First-principles data

In2PdIrMg4 (P-6m2, #187) was studied in DFT-r2SCAN, where its electron occupation of the 5d subshell per iridium atom equals 8.5, its Ir 5d-band center vs. EF (occupied states) equals -2.28 eV, its electron occupation of the 4d subshell per palladium atom equals 9.5, its Pd 4d-band center vs. EF (occupied states) equals -3.34 eV, its electron occupation of the 5s subshell per indium atom equals 1.4 and its In 5s-band center vs. EF (occupied states) equals -5.85 eV. IrCaF6 (R-3, #148) was studied in DFT-r2SCAN, where its electron occupation of the 5d subshell per iridium atom equals 6.4, its iridium 5d band centre (filled states only, valence band top at zero) equals -3.28 eV, its electron occupation of the 2p subshell per fluorine atom equals 5.6 and its fluorine 2p band centre (filled states only, valence band top at zero) equals -4.59 eV. GeSi2As4 (I-42m, #121) was studied in DFT-r2SCAN, where its electron occupation of the 4s subshell per germanium atom equals 1.4, its germanium 4s band centre (filled states only, valence band top at zero) equals -9.54 eV, its electron occupation of the 4p subshell per germanium atom equals 2.5, its electron occupation of the 3p subshell per silicon atom equals 2.5, its electron occupation of the 4s subshell per arsenic atom equals 1.7 and its arsenic 4s band centre (filled states only, valence band top at zero) equals -10.95 eV. Ga2Ni15Y2 (R-3m, #166) was studied in DFT-r2SCAN, where its electron occupation of the 4d subshell per yttrium atom equals 2.3, its Y 4d-band center vs. EF (occupied states) equals -2.81 eV, its electron occupation of the 3d subshell per nickel atom equals 8.8, its Ni 3d-band center vs. EF (occupied states) equals -2.06 eV, its electron occupation of the 4s subshell per gallium atom equals 1.3 and its Ga 4s-band center vs. EF (occupied states) equals -7.55 eV. Within DFT-r2SCAN, In2YLa8 (Immm, #71) is found to have an electron occupation of the 5d subshell per lanthanum atom of 2.3, a La 5d-band center vs. EF (occupied states) of -1.04 eV, an electron occupation of the 4f subshell per lanthanum atom of 0.1, a La 4f-band center vs. EF (occupied states) of -0.69 eV, an electron occupation of the 4d subshell per yttrium atom of 1.8 and an Y 4d-band center vs. EF (occupied states) of -0.77 eV. Within DFT-r2SCAN, BaScB2O6 (C2/c, #15) is found to have an electron occupation of the 5p subshell per barium atom of 5.9, a barium 5p band centre (filled states only, valence band top at zero) of -10.34 eV, an electron occupation of the 3d subshell per scandium atom of 1.1, a scandium 3d band centre (filled states only, valence band top at zero) of -3.06 eV, an electron occupation of the 2p subshell per boron atom of 1.0 and a boron 2p band centre (filled states only, valence band top at zero) of -4.00 eV. TaGd3O7 (P-1, #2) was studied in DFT-r2SCAN, where its electron occupation of the 5d subshell per gadolinium atom equals 1.2, its gadolinium 5d band centre (filled states only, valence band top at zero) equals -2.53 eV, its electron occupation of the 4f subshell per gadolinium atom equals 7.1, its gadolinium 4f band centre (filled states only, valence band top at zero) equals -2.24 eV, its electron occupation of the 5d subshell per tantalum atom equals 2.3 and its tantalum 5d band centre (filled states only, valence band top at zero) equals -3.89 eV. C10H14MgN4O8 (P-1, #2) was studied in r2SCAN+rVV10, where its electron occupation of the 2p subshell per carbon atom equals 2.6, its carbon 2p band centre (filled states only, valence band top at zero) equals -4.87 eV, its electron occupation of the 2p subshell per oxygen atom equals 4.9, its oxygen 2p band centre (filled states only, valence band top at zero) equals -2.76 eV, its electron occupation of the 2p subshell per nitrogen atom equals 3.4 and its nitrogen 2p band centre (filled states only, valence band top at zero) equals -3.83 eV. Within DFT-r2SCAN, ZrInCuS3 (P2_1/m, #11) is found to have an electron occupation of the 3d subshell per copper atom of 9.7, a copper 3d band centre (filled states only, valence band top at zero) of -2.49 eV, an electron occupation of the 5s subshell per indium atom of 1.8, an indium 5s band centre (filled states only, valence band top at zero) of -3.20 eV, an electron occupation of the 5p subshell per indium atom of 0.9 and an electron occupation of the 4d subshell per zirconium atom of 2.7. GaRh5Mg2P2 (P4/mbm, #127) was studied in DFT-r2SCAN, where its electron occupation of the 3p subshell per phosphorus atom equals 3.5 and its P 3p-band center vs. EF (occupied states) equals -6.18 eV. YPd4Ge2 (P42/mnm) was studied in DFT-r2SCAN, where its electron occupation of the 4d subshell per yttrium atom equals 2.0, its Y 4d-band center vs. EF (occupied states) equals -2.73 eV, its electron occupation of the 4d subshell per palladium atom equals 9.3, its Pd 4d-band center vs. EF (occupied states) equals -3.38 eV, its electron occupation of the 4s subshell per germanium atom equals 1.4 and its Ge 4s-band center vs. EF (occupied states) equals -9.46 eV. Within DFT-r2SCAN, Hf4Cr2In5 (P2/m) is found to have an electron occupation of the 5d subshell per hafnium atom of 3.1, a Hf 5d-band center vs. EF (occupied states) of -1.99 eV, an electron occupation of the 3d subshell per chromium atom of 5.0, a Cr 3d-band center vs. EF (occupied states) of -1.99 eV, an electron occupation of the 5s subshell per indium atom of 1.1 and an In 5s-band center vs. EF (occupied states) of -5.95 eV. Within DFT-r2SCAN, BaMg2F6 (P4/mmm) is found to have an electron occupation of the 5p subshell per barium atom of 5.9, a barium 5p band centre (filled states only, valence band top at zero) of -8.34 eV, an electron occupation of the 2p subshell per fluorine atom of 5.8 and a fluorine 2p band centre (filled states only, valence band top at zero) of -1.26 eV. CaBa (Fd-3m, #227) was studied in DFT-r2SCAN, where its electron occupation of the 5p subshell per barium atom equals 6.0 and its Ba 5p-band center vs. EF (occupied states) equals -14.61 eV. SnPb2S3 (Imm2, #44) was studied in r2SCAN+rVV10, where its electron occupation of the 6s subshell per lead atom equals 1.9, its lead 6s band centre (filled states only, valence band top at zero) equals -7.87 eV, its electron occupation of the 6p subshell per lead atom equals 1.5, its electron occupation of the 5s subshell per tin atom equals 1.9, its tin 5s band centre (filled states only, valence band top at zero) equals -5.94 eV and its electron occupation of the 5p subshell per tin atom equals 1.6. Within DFT-r2SCAN, Ga3Ni4Sr2Si (P-4m2, #115) is found to have an electron occupation of the 3d subshell per nickel atom of 8.9, a Ni 3d-band center vs. EF (occupied states) of -1.83 eV, an electron occupation of the 4s subshell per gallium atom of 1.4, a Ga 4s-band center vs. EF (occupied states) of -6.52 eV, an electron occupation of the 4p subshell per gallium atom of 2.5 and a Ga 4p-band center vs. EF (occupied states) of -2.61 eV.